VFrTe2 (C2/c), (001) surface, 8.5 Å slab by DFT-HSE06 => calculated band gap 1.18 eV